When a freestanding sheet of ordered W₀.₅Mo₀.₅S₁.₅Te₀.₅ (+0.8% in-plane biaxial strain) is calculated with PBEsol (remark: doubtful), the VBM depth below vacuum is 5.90 eV.
When a freestanding sheet of WSeTe is calculated with rev-vdW-DF2, the VBM depth below vacuum is 4.71 eV.
When a sheet of ScCl3 is calculated with HSEsol, the VBM depth below vacuum is 9.15 eV.
When a sheet of Sn2PtS6 is calculated with PBEsol, the VBM depth below vacuum is 6.29 eV.
We ran HSE06 on a freestanding sheet of CdGe₅O₆ (remark: doubtful) and found that its VBM depth below vacuum is 5.36 eV.
When a freestanding sheet of anhydrous magnesium chloride is calculated with HSE12s, the VBM depth below vacuum is 9.40 eV.
When a freestanding sheet of tin molybdenum sulfide SnMoS₄ (+3.2% in-plane biaxial strain) is calculated with HSE06, the VBM depth below vacuum is 6.43 eV.
We ran HSE06 on a freestanding sheet of hafnium tin selenide HfSn₂Se₆ (constrained to the HfSn₂S₆ lattice) and found that its VBM depth below vacuum is 6.07 eV.
When a freestanding sheet of Sb₂SeS₂ is calculated with LAK, the VBM depth below vacuum is 5.54 eV.
When a freestanding sheet of ordered Hf₀.₂₅Zr₀.₂₅Ti₀.₅Se₂ is calculated with TASK, the VBM depth below vacuum is 5.69 eV.
When a freestanding sheet of GaB₃N₂P₂ (uniaxially strained in-plane by +1%, normal to a shortest lattice vector) is calculated with WC, the VBM depth below vacuum is 5.18 eV.
We ran r²SCAN on a sheet of ScSbSe3 (+1.6% biaxial strain in its plane) (remark: doubtful) and found that its VBM depth below vacuum is 6.59 eV.
When a freestanding sheet of SnMgSSe (+1.5% in-plane biaxial strain) is calculated with r²SCAN (remark: doubtful), the VBM depth below vacuum is 5.96 eV.
When a sheet of In2SeS is calculated with LDA+SOC (remark: doubtful), the VBM depth below vacuum is 6.20 eV.
We ran r²SCAN+D3(BJ) on a sheet of InSe and found that its VBM depth below vacuum is 6.22 eV.
When a freestanding sheet of diantimony trisulfide (uniaxial ε = +1.6% along the shortest lattice translation) is calculated with PBEsol, the VBM depth below vacuum is 5.41 eV.